DFT results

According to PBEsol, the (111) surface of L12 LaPd3 (Pm-3m) (9.6 Å film) has an electron work function of 3.64 eV.

According to RPBE, a (001)-oriented orthorhombic SrAg2Hg surface (Cmcm) (3.8 Å thick film) has an electron work function of 3.48 eV.

At the PW91 level, a (110)-oriented C49 titanium disilicide surface (10.3 Å thick film) shows an electron work function of 3.40 eV. Experiment gives TiSi2 (Fddd) a work function of 3.95 eV.

At the revPBE level, the (0001) surface of Li2AgP (P63/mmc) (19.0 Å film) shows an electron work function of 1.78 eV.

At the PBE level, a (110)-oriented orthorhombic Fe2PtPd surface (Pmmm) (6.5 Å thick film) shows an electron work function of 4.88 eV.

According to vdW-DF-C09, a (10-10)-oriented rhombohedral ReRu surface (R-3m) (4.7 Å thick film) has an electron work function of 4.73 eV.

According to rev-vdW-DF2, a sheet of rhombohedral GeBiSbSe4 (R3m) (2-layer-thick film) (remark: doubtful) has an electron work function of 4.60 eV.

At the r2SCAN level, the (10-10) surface of TaW2 (P-3m1) (3.9 Å film) shows an electron work function of 4.41 eV.

At the PBEsol level, a (110)-oriented orthorhombic Ti2ZnSi surface (Pmmm) (6.8 Å thick film) shows an electron work function of 4.01 eV.

According to rev-vdW-DF2, a sheet of WSTe (R3m) (3 layers) (remark: doubtful) has an electron work function of 5.82 eV.

At the PBEsol level, the (0001) surface of Cu2Al3 (P-3m1) (15.0 Å film) shows an electron work function of 4.32 eV.

According to LDA, a sheet of SnZrS2Se2 (remark: doubtful) has an electron work function of 6.37 eV.

At the RPBE level, the (100) surface of Nb2VN3 (Pmn21) (8.7 Å film) shows an electron work function of 3.86 eV.

At the PW91 level, the (100) surface of BaSrRuO4 (I4mm) (3.9 Å film) shows an electron work function of 2.35 eV.

According to PBEsol, a (110) film of cobalt (thickness ≈ 9 Å, Ni substituted for the outermost Co) has an electron work function of 4.65 eV.

According to PBE, a (10-10)-oriented hcp palladium surface (14.1 Å thick film) has an electron work function of 5.20 eV. Experimentally, Pd (Fm-3m) has a work function of 5.12 eV (given as chemical potential of solid metal).

According to LDA, a (001)-oriented tetragonal TaNb2C3 surface (I4/mmm) (20.0 Å thick film) has an electron work function of 3.95 eV.

According to r2SCAN, a (110)-oriented orthorhombic PdNiSi2 surface (Pmm2) (11.4 Å thick film) (remark: doubtful) has an electron work function of 4.80 eV.

At the PBE level, a (0001)-oriented hexagonal close-packed titanium surface (9.2 Å thick film) shows an electron work function of 4.48 eV. As measured, the (0001) surface of Ti (P63/mmc) has a work function of 4.45 eV (hcp, (0001) face).

At the r2SCAN level, a (100)-oriented tetragonal tetrapalladium sulfide surface (P-42_1c) (5.1 Å thick film) shows an electron work function of 5.11 eV.

At the PBE level, the (11-20) surface of TaNbN2 (P-6m2) (4.5 Å film) shows an electron work function of 4.08 eV.

According to PBE, a (11-20)-oriented rhombohedral ZrTaC2 surface (R-3m) (4.8 Å thick film) has an electron work function of 3.78 eV.

At the r2SCAN level, the (110) surface of Ta (Im-3m) (13.9 Å film) shows an electron work function of 4.84 eV. Experiment gives the (110) surface of Ta (Im-3m) a work function of 4.95 eV (bcc, single crystal, (110) face).

At the PBEsol level, a (11-20)-oriented WC-type niobium nitride surface (8.8 Å thick film) shows an electron work function of 4.12 eV. As measured, NbN (phase not stated) has a work function of 3.92 eV.